First-principles data

Crystal & Symmetry & Theory & Result \\
\hline
antiperovskite Sr3SbN & Pm-3m & r²SCAN+rVV10 & electron density-of-states effective mass 0.50 m₀; effective electron mass m_n* in the direction of lowest mass 0.29 m₀; electron effective mass in the heaviest direction 0.29 m₀; vertical energy gap from the conduction band edge to the next band up 0.00 eV; m*_DOS,h 0.83 m₀; hole effective mass in the lightest direction 0.45 m₀ \\
HfSnO3 & R3m & DFT-r2SCAN & magnetic moment 0.00 μB per atom \\